compound; space group; system; method; remark; result; experimental value
CdHg3MgSe5; Imm2, #44; -; B3LYP; -; "optical reflectivity at a wavelength of 589 nm 23.74 %; 589 nm refractive index 2.800; extinction coefficient at 589 nm 0.498; 193 nm refractive index 2.323; extinction coefficient at 193 nm 1.480"; -
Ca2AlGaN2; P4mm, #99; lattice parameters set to Ca2InGaN2 values; DFT-PBEsol; -; "optical reflectivity at a wavelength of 589 nm 26.03 %; 589 nm refractive index 2.479; extinction coefficient at 589 nm 1.141; 193 nm refractive index 1.284; extinction coefficient at 193 nm 1.470"; -
Ca2CdCuO4; Cmmm; -; DFT-r2SCAN; -; "optical reflectivity at a wavelength of 589 nm 24.83 %; 589 nm refractive index 2.334; 193 nm refractive index 1.857; extinction coefficient at 193 nm 0.711"; -
SrO; P6_3/mmc, #194; -2% (11-20) biaxial strain; DFT-PBEsol; -; "optical reflectivity at a wavelength of 589 nm 13.11 %; 589 nm refractive index 2.135; extinction coefficient at 589 nm 0.000; 193 nm refractive index 1.828; extinction coefficient at 193 nm 0.640"; unstrained SrO (rock-salt, Fm-3m): refractive index 1.87 (at 589 nm)
Sb2TeO6; Cmce; -; TASK; -; "optical reflectivity at a wavelength of 589 nm 15.58 %; 589 nm refractive index 2.304; extinction coefficient at 589 nm 0.024; 193 nm refractive index 2.645; extinction coefficient at 193 nm 1.098"; -
SnSi6C3Ge4; Cm, #8; ε = +1.5% along [100], all other strain components zero; DFT-PBEsol; -; "optical reflectivity at a wavelength of 589 nm 54.25 %; 589 nm refractive index 4.428; extinction coefficient at 589 nm 3.042; 193 nm refractive index 1.365; extinction coefficient at 193 nm 2.401"; -
TiPd3; Pmmn, #59; -; DFT-PBEsol; -; "optical reflectivity at a wavelength of 589 nm 57.40 %; 589 nm refractive index 4.249; 193 nm refractive index 0.820; extinction coefficient at 193 nm 2.013"; -
Sn2BiSbTe5; P1; P1 order with 67% unlike pairs; LAK; -; "optical reflectivity at a wavelength of 589 nm 60.15 %; 589 nm refractive index 3.689; extinction coefficient at 589 nm 3.879; 193 nm refractive index 1.353; extinction coefficient at 193 nm 1.260"; -
A15 Mo3Si; Pm-3n, #223; +3% (001) biaxial strain; DFT-r2SCAN; -; "optical reflectivity at a wavelength of 589 nm 59.04 %; 589 nm refractive index 4.424; 193 nm refractive index 1.751; extinction coefficient at 193 nm 2.708"; -
Zr2Co2Li; Immm; -; mBEEF; -; "optical reflectivity at a wavelength of 589 nm 54.91 %; 589 nm refractive index 3.288; extinction coefficient at 589 nm 3.283; 193 nm refractive index 0.839; extinction coefficient at 193 nm 2.251"; -
YCoIn5; P4/mmm, #123; +2.4% strain applied along the [001] axis; TM; -; "optical reflectivity at a wavelength of 589 nm 66.59 %; 589 nm refractive index 3.508; extinction coefficient at 589 nm 4.656; 193 nm refractive index 0.664; extinction coefficient at 193 nm 2.219"; -
In5AlP3Sb3; P3m1, #156; -; SCAN+rVV10; -; "optical reflectivity at a wavelength of 589 nm 39.02 %; 589 nm refractive index 4.101; extinction coefficient at 589 nm 0.940; 193 nm refractive index 1.004; extinction coefficient at 193 nm 2.348"; -
Hf2RhZn3; P4mm, #99; lattice parameters set to Hf2RhAu3 values; DFT-r2SCAN; -; "optical reflectivity at a wavelength of 589 nm 52.27 %; 589 nm refractive index 3.424; extinction coefficient at 589 nm 3.021; 193 nm refractive index 1.250; extinction coefficient at 193 nm 1.962"; -
Sn3GeO8; Immm; -2.4% biaxial strain in the (001) plane; HSE06+BSE; -; "optical reflectivity at a wavelength of 589 nm 10.72 %; 589 nm refractive index 1.974"; -
Zr8SiC3; R-3m, #166; -; DFT-r2SCAN; -; "optical reflectivity at a wavelength of 589 nm 46.13 %; 589 nm refractive index 2.434; extinction coefficient at 589 nm 2.506; 193 nm refractive index 1.780; extinction coefficient at 193 nm 1.955"; -
Mn3AuN; P-4m2, #115; +3% biaxial (110) strain at constant perpendicular cell length; DFT-PBEsol; -; "optical reflectivity at a wavelength of 589 nm 52.44 %; 589 nm refractive index 3.444; extinction coefficient at 589 nm 3.035; 193 nm refractive index 1.356; extinction coefficient at 193 nm 2.173"; -
B20 FeSi; -; -4.5% (110) biaxial strain; DFT-HSE06; doubtful: two programs disagree under PBEsol; "optical reflectivity at a wavelength of 589 nm 39.36 %; 589 nm refractive index 4.332; extinction coefficient at 589 nm 0.378; 193 nm refractive index 2.896"; -
Fe2Rh3Ge; P-3m1, #164; -; DFT-PBEsol; doubtful: two programs disagree under PBEsol; "optical reflectivity at a wavelength of 589 nm 55.19 %; 589 nm refractive index 3.231; extinction coefficient at 589 nm 3.308; extinction coefficient at 193 nm 1.801"; -
InBiSb2S3Te3; Pm, #6; -; DFT-r2SCAN; -; "optical reflectivity at a wavelength of 589 nm 53.84 %; 589 nm refractive index 5.049; extinction coefficient at 589 nm 2.676; 193 nm refractive index 1.180; extinction coefficient at 193 nm 1.499"; -
NbAu; P4/mmm, #123; -; DFT-r2SCAN; doubtful: two programs disagree under PBEsol; "optical reflectivity at a wavelength of 589 nm 59.66 %; 589 nm refractive index 2.408; extinction coefficient at 589 nm 3.502; 193 nm refractive index 2.483; extinction coefficient at 193 nm 2.331"; -
CaCdCu4O6; Pmm2, #25; +1% biaxial (001) strain at constant perpendicular cell length; DFT-r2SCAN; -; "optical reflectivity at a wavelength of 589 nm 19.39 %; 589 nm refractive index 1.934; extinction coefficient at 589 nm 0.994; 193 nm refractive index 1.800; extinction coefficient at 193 nm 0.937"; -
cubic SrTiO3; Pm-3m, #221; -; DFT-r2SCAN; doubtful: two programs disagree under PBEsol; "optical reflectivity at a wavelength of 589 nm 18.96 %; extinction coefficient at 193 nm 0.822"; -
Zr4PbCdC2; P-6m2, #187; -; DFT-PBEsol; -; "optical reflectivity at a wavelength of 589 nm 49.99 %; 589 nm refractive index 2.885; extinction coefficient at 589 nm 2.825; 193 nm refractive index 1.729; extinction coefficient at 193 nm 2.416"; -
AsAlNSb; P3m1, #156; lattice parameters set to InAlNSb values; BEEF-vdW; -; "optical reflectivity at a wavelength of 589 nm 43.77 %; 589 nm refractive index 2.737; extinction coefficient at 589 nm 2.346; 193 nm refractive index 1.228; extinction coefficient at 193 nm 2.164"; -
NbCo3Al2; P4/mmm, #123; -; DFT-PBEsol; -; "optical reflectivity at a wavelength of 589 nm 56.90 %; 589 nm refractive index 3.253; extinction coefficient at 589 nm 3.478; 193 nm refractive index 1.624; extinction coefficient at 193 nm 2.298"; -
Sb2Te2Se; Immm, #71; -; WC; -; "optical reflectivity at a wavelength of 589 nm 68.13 %; extinction coefficient at 589 nm 4.920; 193 nm refractive index 1.566; extinction coefficient at 193 nm 1.334"; -
VPt; Pm-3m; -; DFT-PBEsol; doubtful: two programs disagree under PBEsol; "optical reflectivity at a wavelength of 589 nm 58.88 %; 589 nm refractive index 1.574; extinction coefficient at 589 nm 2.947; 193 nm refractive index 1.324; extinction coefficient at 193 nm 1.996"; -
Cs2Eu2PAs; P4mm, #99; -; MGGAC; -; "optical reflectivity at a wavelength of 589 nm 18.75 %; 589 nm refractive index 2.508; extinction coefficient at 589 nm 0.201; 193 nm refractive index 1.155; extinction coefficient at 193 nm 1.252"; -
D019 Ti3In; -; -; optB86b-vdW; -; "optical reflectivity at a wavelength of 589 nm 53.70 %; 589 nm refractive index 3.370; extinction coefficient at 589 nm 3.165; 193 nm refractive index 1.502; extinction coefficient at 193 nm 2.425"; -
Hf4AlC2As; P-6m2, #187; -; DFT-PBEsol; -; "optical reflectivity at a wavelength of 589 nm 45.04 %; 589 nm refractive index 2.949; extinction coefficient at 589 nm 2.422; 193 nm refractive index 2.019; extinction coefficient at 193 nm 2.054"; -
Pb2GeO4; I4/mmm, #139; lattice parameters set to Ca2GeO4 values; HSE06+BSE; -; "optical reflectivity at a wavelength of 589 nm 22.26 %; 589 nm refractive index 2.787"; -
Cu5AgP; P4/mmm, #123; applied [110]–[001] shear of +4.5%; DFT-PBEsol; -; "optical reflectivity at a wavelength of 589 nm 62.44 %; 589 nm refractive index 2.033; extinction coefficient at 589 nm 3.528; 193 nm refractive index 1.208; extinction coefficient at 193 nm 1.679"; -